First-principles data

At the HSE06+D3(BJ) level, ZrNbSnS6 in P-31c (remark: doubtful: it includes the strain energy of another functional's geometry) shows a formation energy per atom of -1.11 eV per atom.

According to r2SCAN, Cu2FeAlO4 in P-31m has a formation energy per atom of -1.78 eV per atom.

At the rVV10 level, C26H12S8 in P-1 shows a formation energy per atom of 0.04 eV per atom.

At the HSE06 level, MnIr2 in C2/m (remark: not the ground state; doubtful) shows a formation energy per atom of 0.62 eV per atom.